Compound & Symmetry & Case & Method & Remark & Result \\
\hline
double perovskite Sr$_{2}$AlTaO$_{6}$ & - & - & DFT-HSE06 & - & calculated lowest direct bandgap 5.22 eV; bandgap calculated with spin–orbit coupling (SOC) 5.12 eV \\
CsCl-type LuCd & Pm-3m & (110) surface & DFT-r2SCAN & - & surface formation energy 1.2 J m⁻² \\
MnPt$_{2}$ & I4$_{1}$/amd, tetragonal & - & DFT-r2SCAN & - & net magnetic moment μ 0.0 μB per atom \\
SrBiSbO$_{6}$ & P312, trigonal & - & DFT-HSE06 & - & calculated bandgap energy 3.3 eV \\
RbInTe & Cmcm, orthorhombic & - & rev-vdW-DF2 & - & net magnetic moment μ 0.0 μB per atom \\
Sc$_{4}$In$_{2}$O$_{9}$(01$\bar{1}$2) surface & P$\bar{3}$c1, trigonal & - & HSE06, as a correction to r²SCAN & - & electron affinity χ calculated with HSE06 1.29 eV; IP (HSE06, most stable facet) 6.76 eV \\
Zr2CoNi6 & C2/m & - & DFT-r2SCAN & - & average vacancy-set energy 1.77 eV \\
Ti$_{2}$Ni$_{3}$Ge(11$\bar{2}$2) surface & P6$_{3}$/mmc, hexagonal & - & DFT-r2SCAN & - & surface formation energy 2.2 J m⁻² \\
BaTiN2 & P4/nmm & - & evGW0 & - & calculated bandgap energy 2.0 eV \\
In$_{5}$Bi$_{3}$(112) surface & I4/mcm, tetragonal & - & RPBE & perhaps lowered by a distortion & surface formation energy 0.2 J m⁻² \\
Pr$_{6}$SiP$_{4}$ & Cmcm, orthorhombic & - & r²SCAN+rVV10 & 4f moments left out; the magnetic order is undecided & net magnetic moment μ 0.1 μB per atom \\
ReAl15C8 & P3m1 & - & DFT-r2SCAN & the magnetic order is undecided & max. atomic moment 0.38 μB; magnetization 0.03 T; magnitude of the spin polarization at the Fermi level 6 %; FM stabilisation energy against the most favourable competing order 0.0 meV per magnetic atom \\